Calculated properties

## CaZrAs₂O₈ (C2/m, no. 12)
BEEF-vdW results
remark: doubtful
hole mass (harmonic mean over directions): 2.627 m_e

## AgTlO₂ (R3̄m, no. 166), Au_{Ag} defect, Au doping level: 25%
r2SCAN meta-GGA results
lattice constant a: 3.432 Å
lattice constant c: 19.14 Å
mean distance from the doped site to its 2 nearest neighbours: 2.008 Å
change in volume per atom: -0.009 %